a polycrystalline bcc W interconnect line with a 0.5 nm nonconducting liner (trench twice as deep as wide, 295 K, diffuse walls, grains as long as the conductor is wide) was studied in PBEsol + SOC + a Boltzmann-Landauer line model (remark: not checked against measurements; some of the line model's inputs missed their lab checks), where its line resistance per unit length at 8 nm trench width equals 3550 Ω/μm, its line resistance per unit length at 10 nm trench width equals 1770 Ω/μm, its line resistance per unit length at 15 nm trench width equals 530 Ω/μm, its line resistance per unit length at 20 nm trench width equals 233 Ω/μm and its line resistance per unit length at 50 nm trench width equals 20.2 Ω/μm.
a polycrystalline bcc Mo interconnect line with a 1 nm nonconducting liner (trench twice as deep as wide, 295 K, diffuse walls, no grain boundaries) was studied in PBEsol + a Boltzmann-Landauer line model (remark: not checked against measurements; some of the line model's inputs missed their lab checks), where its line resistance per unit length at 12 nm trench width equals 406 Ω/μm.
a polycrystalline C54 TiSi2 interconnect line with a 2 nm nonconducting liner (2:1 depth:width trench, 295 K, diffuse surface scattering, grain length = wire width) was studied in r2SCAN + a Boltzmann-Landauer line model (remark: not checked against measurements; some of the line model's inputs missed their lab checks), where its line resistance per unit length at 10 nm trench width equals 5440 Ω/μm, its line resistance per unit length at 15 nm trench width equals 1210 Ω/μm, its line resistance per unit length at 20 nm trench width equals 480 Ω/μm and its line resistance per unit length at 50 nm trench width equals 38.3 Ω/μm.
a polycrystalline fcc Ag interconnect line with a 1 nm nonconducting liner (trench twice as deep as wide, 295 K, diffuse walls, no grain boundaries) was studied in r2SCAN + a Boltzmann-Landauer line model (remark: not checked against measurements; some of the line model's inputs missed their lab checks), where its line resistance per unit length at 12 nm trench width equals 330 Ω/μm.
a polycrystalline C11b MoSi2 interconnect line with a 1 nm nonconducting liner (trench twice as deep as wide, 295 K, diffuse walls, grain length a third of the conductor's width) was studied in r2SCAN + a Boltzmann-Landauer line model (remark: not checked against measurements; some of the line model's inputs missed their lab checks; the grain boundaries' resistance may depend on the cell; the grain boundaries' resistance may not be converged), where its line resistance per unit length at 12 nm trench width equals 42300 Ω/μm.
Within LAK + a Boltzmann-Landauer line model, a CsCl-structured polycrystalline RuAl metallization line with a 1 nm insulating liner (2:1 depth:width trench, 295 K, diffuse surface scattering, grain length = wire width) (remark: not checked against measurements; some of the line model's inputs missed their lab checks; the grain boundaries' resistance may not be converged; a grain boundary is taken without spin, though a magnetic state lies lower; another form of a grain boundary would change it) is found to have a line resistance per unit length at 8 nm trench width of 4590 Ω/μm, a line resistance per unit length at 10 nm trench width of 2170 Ω/μm, a line resistance per unit length at 15 nm trench width of 619 Ω/μm, a line resistance per unit length at 20 nm trench width of 271 Ω/μm, a line resistance per unit length at 50 nm trench width of 25.4 Ω/μm and a line resistance per unit length at 12 nm trench width of 1220 Ω/μm.
a polycrystalline fluorite CoSi2 interconnect line with a 1 nm nonconducting liner (trench twice as deep as wide, 295 K, diffuse walls, no grain boundaries) was studied in PBEsol + a Boltzmann-Landauer line model (remark: not checked against measurements; some of the line model's inputs missed their lab checks), where its line resistance per unit length at 12 nm trench width equals 660 Ω/μm.
a polycrystalline θ-CuAl2 interconnect line with a 1 nm nonconducting liner (2:1 depth:width trench, 295 K, diffuse surface scattering, grain length = wire width) was studied in LAK + a Boltzmann-Landauer line model (remark: not checked against measurements; some of the line model's inputs missed their lab checks; the grain boundaries' resistance may not be converged), where its line resistance per unit length at 8 nm trench width equals 3400 Ω/μm, its line resistance per unit length at 10 nm trench width equals 1610 Ω/μm, its line resistance per unit length at 15 nm trench width equals 460 Ω/μm, its line resistance per unit length at 20 nm trench width equals 201 Ω/μm, its line resistance per unit length at 50 nm trench width equals 18.6 Ω/μm and its line resistance per unit length at 12 nm trench width equals 905 Ω/μm.
Within LAK + a Boltzmann-Landauer line model, a polycrystalline fcc Cu interconnect line with a 1 nm nonconducting liner (trench twice as deep as wide, 295 K, diffuse walls, no grain boundaries) (remark: not checked against measurements; some of the line model's inputs missed their lab checks) is found to have a line resistance per unit length at 12 nm trench width of 285 Ω/μm.
Within r2SCAN + a Boltzmann-Landauer line model, a polycrystalline CsCl-type IrAl interconnect line with no liner (trench twice as deep as wide, 295 K, diffuse walls, grains as long as the conductor is wide) (remark: not checked against measurements; some of the line model's inputs missed their lab checks; the functionals differ widely on the bulk resistivity; the grain boundaries' resistance may not be converged) is found to have a line resistance per unit length at 8 nm trench width of 10400 Ω/μm, a line resistance per unit length at 10 nm trench width of 5370 Ω/μm, a line resistance per unit length at 15 nm trench width of 1630 Ω/μm, a line resistance per unit length at 20 nm trench width of 703 Ω/μm and a line resistance per unit length at 50 nm trench width of 49.8 Ω/μm.
Within r2SCAN + a Boltzmann-Landauer line model, a CsCl-structured polycrystalline NiAl metallization line with a 2 nm insulating liner (2:1 depth:width trench, 295 K, diffuse surface scattering, grain length = wire width) (remark: not checked against measurements; some of the line model's inputs missed their lab checks; the grain boundaries' resistance may not be converged; the grain boundaries' resistance may depend on the cell) is found to have a line resistance per unit length at 10 nm trench width of 2460 Ω/μm, a line resistance per unit length at 15 nm trench width of 562 Ω/μm, a line resistance per unit length at 20 nm trench width of 225 Ω/μm and a line resistance per unit length at 50 nm trench width of 18.3 Ω/μm.
a polycrystalline C11b WSi2 interconnect line with a 1 nm nonconducting liner (trench twice as deep as wide, 295 K, diffuse walls, grain length a third of the conductor's width) was studied in PBEsol + SOC + a Boltzmann-Landauer line model (remark: not checked against measurements; some of the line model's inputs missed their lab checks; the grain boundaries' resistance may depend on the cell; the grain boundaries' resistance may not be converged; another form of a grain boundary would change it), where its line resistance per unit length at 12 nm trench width equals 24300 Ω/μm.